{"formula": "ilmenite-type TlSbO₃", "xc": "r2SCAN+rVV10", "crystal density [g/cc]": 7.21, "formation energy with respect to competing phases [meV atom⁻¹]": -82, "cohesive energy E_c [eV atom⁻¹]": 4.17}
{"formula": "PrAgGa", "sg": "Imm2, No. 44", "xc": "r2SCAN", "crystal density [g/cc]": 7.71, "formation energy with respect to competing phases [meV atom⁻¹]": 3, "D(E_F) [per eV per atom]": 0.51}
{"formula": "SbAs₃Te₆", "sg": "P2₁/m, No. 11", "xc": "r2SCAN+rVV10", "crystal density [g/cc]": 6.06, "formation energy with respect to competing phases [meV atom⁻¹]": 13, "cohesive energy E_c [eV atom⁻¹]": 2.72}
{"formula": "YZn₈Ti₇F₄₈", "sg": "R3̄, No. 148", "xc": "r2SCAN", "crystal density [g/cc]": 3.67, "formation energy with respect to competing phases [meV atom⁻¹]": 25, "cohesive energy E_c [eV atom⁻¹]": 4.67, "D(E_F) [per eV per atom]": 0.24}
{"formula": "Ba2Hf2Ta13O32", "sg": "R-3", "case": "no spin", "xc": "r2SCAN", "crystal density [g/cc]": 9.16, "cohesive energy E_c [eV atom⁻¹]": 7.41, "D(E_F) [per eV per atom]": 0.363}
{"formula": "SiSe", "sg": "C2/m", "xc": "r2SCAN+rVV10", "crystal density [g/cc]": 3.39, "formation energy with respect to competing phases [meV atom⁻¹]": 99, "cohesive energy E_c [eV atom⁻¹]": 4.04, "D(E_F) [per eV per atom]": 0.03}
{"formula": "Al48ZrGe11O96", "sg": "C2/m", "xc": "r2SCAN", "crystal density [g/cc]": 3.98, "formation energy with respect to competing phases [meV atom⁻¹]": 24, "cohesive energy E_c [eV atom⁻¹]": 6.15}
{"formula": "La₁₂Ni₆O₂₅", "sg": "C222, No. 21", "xc": "r2SCAN", "crystal density [g/cc]": 7.05, "formation energy with respect to competing phases [meV atom⁻¹]": 23, "cohesive energy E_c [eV atom⁻¹]": 6.32, "D(E_F) [per eV per atom]": 0.06}
{"formula": "FeTi₄S₈", "sg": "C2/m, No. 12", "xc": "r2SCAN", "crystal density [g/cc]": 3.57, "cohesive energy E_c [eV atom⁻¹]": 5.04, "D(E_F) [per eV per atom]": 0.442}
{"formula": "Sn₂Te₅", "sg": "C2/m, No. 12", "xc": "r2SCAN", "crystal density [g/cc]": 5.63, "formation energy with respect to competing phases [meV atom⁻¹]": 60, "cohesive energy E_c [eV atom⁻¹]": 2.65}
{"formula": "EuC₂", "sg": "I4/mmm, No. 139", "xc": "r2SCAN", "crystal density [g/cc]": 5.82, "formation energy with respect to competing phases [meV atom⁻¹]": 37, "cohesive energy E_c [eV atom⁻¹]": 5.99, "D(E_F) [per eV per atom]": 0.82}
{"formula": "In₂₄HfSi₂₃O₇₂", "sg": "P312, No. 149", "case": "spin-unpolarized", "xc": "r2SCAN", "crystal density [g/cc]": 4.85, "cohesive energy E_c [eV atom⁻¹]": 5.51}